compound & symmetry & method & remark & bulk modulus [GPa] & experiment \\
\hline
Co3Si & P6_3/mmc, no. 194 & r²SCAN & - & 219 & - \\
W3TiN4 & Pm-3m, no. 221 & r²SCAN & - & 359 & - \\
Mo2Y5O12 & C2, no. 5 & r2SCAN+U & - & 164 & - \\
Ge3As2Te6 & R-3m, no. 166 & r2SCAN+rVV10 & - & 39 & - \\
GeAs4Te7 & P-3m1, no. 164 & r2SCAN+rVV10 & - & 32 & - \\
cubic Sr2NiWO6 & Fm-3m & r2SCAN+U & - & 156 & - \\
IrBi3O7 & Cmcm, no. 63 & r²SCAN & - & 150 & - \\
cubic perovskite TiBaO3 & - & r²SCAN & - & 181 & bulk modulus 200 GPa (cubic perovskite) \\
Sn2CsCl5 & I4/mcm, no. 140 & r2SCAN+rVV10 & - & 15 & - \\
Pt2SrSb2 & P4/nmm, no. 129 & r²SCAN & - & 97 & - \\
MoTiN2 & P4/mmm, no. 123 & r²SCAN & - & 290 & - \\
Sr7ZrB6O18 & R-3, no. 148 & r²SCAN & - & 45 & - \\
Ti2LiO4 & P2/m, no. 10 & r2SCAN+U & In frozen waves, with the same functional and other k-points, the mode nearest to the one at 513i cm⁻¹ lies at 491i, so that frequency is doubtful; In frozen waves, with the same functional and other k-points, the mode nearest to the one at 36 cm⁻¹ lies at 74, so that frequency is doubtful & 129 & - \\
WOCl3 & P4_2/mnm, no. 136 & r2SCAN+U+rVV10 & - & 16 & - \\
Ba8Sb4H2O & I4/mmm, no. 139 & r2SCAN+rVV10 & - & 37 & - \\
CuAl2-type Cr2B & - & r²SCAN & - & 313 & - \\